When the reaction B2* → 2 B* on Mo(110) is calculated with harmonic transition-state theory on optB88-vdW//rev-vdW-DF2 (remark: the same calculation in rev-vdW-DF2 missed its lab check on barriers; the saddle has no imaginary mode on a rigid slab), the log10 of the forward rate constant in s⁻¹ (200 °C) is 7.6, the log10 of the forward rate constant in s⁻¹ (300 °C) is 8.6, the log10 of the forward rate constant in s⁻¹ (400 °C) is 9.3 and the log10 of the backward rate constant in s⁻¹ (300 °C, per site at unit coverages) is 11.0.
We ran harmonic transition-state theory on optB88-vdW//rev-vdW-DF2 on the reaction Ru(CH2CHCH2)2(cod)* + O* → Ru(CH2CHCH2)(CH2CCH2)(cod)* + OH* on Ru(0001) (cod: 1,5-cyclooctadiene) (remark: the same calculation in rev-vdW-DF2 missed its lab check on barriers) and found that its log10 of the forward rate constant in s⁻¹ (200 °C, per site at unit coverages) is -0.8, its log10 of the forward rate constant in s⁻¹ (300 °C, per site at unit coverages) is 1.6 and its log10 of the forward rate constant in s⁻¹ (400 °C, per site at unit coverages) is 3.3.
We ran harmonic transition-state theory on optB88-vdW//rev-vdW-DF2 on the reaction Mo(NH3)F2* → MoF2* + NH3* on Mo/N-terminated β-Mo2N(001) (remark: the same calculation in rev-vdW-DF2 missed its lab check on barriers) and found that its log10 of the forward rate constant in s⁻¹ (200 °C) is 5.3, its log10 of the forward rate constant in s⁻¹ (300 °C) is 6.6 and its log10 of the forward rate constant in s⁻¹ (400 °C) is 7.5.
When the reaction Al(CH3)(Cp)* → Al(Cp)* + CH3* on Al-terminated RuAl(100) is calculated with harmonic transition-state theory on rev-vdW-DF2 (remark: this method missed its lab check on barriers; the saddle has no imaginary mode on a rigid slab), the log10 of the forward rate constant in s⁻¹ (200 °C) is 6.7, the log10 of the forward rate constant in s⁻¹ (300 °C) is 7.9, the log10 of the forward rate constant in s⁻¹ (400 °C) is 8.7 and the log10 of the backward rate constant in s⁻¹ (300 °C, per site at unit coverages) is 10.3.
We ran harmonic transition-state theory on optB88-vdW//rev-vdW-DF2 on the reaction RhO(chd)* → Rh(chd)* + O* on Rh(111) (chd: 1,3-cyclohexadiene) (remark: the same calculation in rev-vdW-DF2 missed its lab check on barriers) and found that its log10 of the forward rate constant in s⁻¹ (200 °C) is 11.6, its log10 of the forward rate constant in s⁻¹ (300 °C) is 11.8, its log10 of the forward rate constant in s⁻¹ (400 °C) is 11.9 and its log10 of the backward rate constant in s⁻¹ (300 °C, per site at unit coverages) is 10.2.
We ran harmonic transition-state theory on rev-vdW-DF2 on the reaction IrF6* → IrF5* + F* on Ir(111) precovered with 9.7 F per nm² (1.03 nm² cell) (remark: this method missed its lab check on clean surfaces' barriers; may be too fast, as any rise to the separated fragments isn't counted) and found that its log10 of the forward rate constant in s⁻¹ (200 °C) is 7.5, its log10 of the forward rate constant in s⁻¹ (300 °C) is 8.4, its log10 of the forward rate constant in s⁻¹ (400 °C) is 9.1 and its log10 of the reaction probability per collision from the gas (300 °C, if the layer doesn't block it) is 0.0.
When the reaction SiFI* → SiI* + F* on Ni/Si-terminated NiSi(111) is calculated with harmonic transition-state theory on r²SCAN+rVV10//rev-vdW-DF2 (remark: the same calculation in rev-vdW-DF2 missed its lab check on barriers; the surface itself rearranges; an adsorbate has partly split), the log10 of the forward rate constant in s⁻¹ (200 °C) is 0.7, the log10 of the forward rate constant in s⁻¹ (300 °C) is 2.7 and the log10 of the forward rate constant in s⁻¹ (400 °C) is 4.2.
When SiCl2N(CH3)2(ads) → SiClN(CH3)2(ads) + Cl(ads) on Si-terminated CoSi2(111) is calculated with harmonic transition-state theory on rev-vdW-DF2 (remark: this method missed its lab check on barriers), the log10 of the forward rate constant in s⁻¹ (200 °C) is 7.2, the log10 of the forward rate constant in s⁻¹ (300 °C) is 8.3, the log10 of the forward rate constant in s⁻¹ (400 °C) is 9.0 and the log10 of the backward rate constant in s⁻¹ (300 °C, per site at unit coverages) is 10.6.